## ScZrNi₂Sn₂ (R3m)
DFT (r2SCAN) results
mean atomic volume: 19.2 Å³/atom